DFT results

At the DFT-HSE06 level, As substituting for Pb in α-PbO [P4/nmm] (1 in 16) (remark: doubtful: it includes the strain energy of another functional's geometry) shows a substitution energy of 1.39 eV.

At the DFT-r2SCAN level, the LaLuO₂ (112̄0) surface [R3̄m, no. 166] (10.1 Å film) shows a mean distance to the nearest neighbour of 2.319 Å, a distance between the film's outermost nuclei of 8.704 Å and a shortest distance between two atoms of 2.154 Å.

At the DFT-r2SCAN level, the neutral V_Ni defect in Ni₂SrSi₂N [I4/mmm, no. 139] (30-atom cell) shows a density of states within about 0.4 eV of the Fermi level of 0.321 states/eV per atom.

At the rev-vdW-DF2 level, the neutral V_N defect (next to 2 In, 3 Sc and 1 Y) in InSc₂YN₄ [P2/m, no. 10] (32-atom cell) (remark: doubtful) shows a net spin moment of the cell of 0.314 μB and a largest spin moment on one atom of 0.016 μB.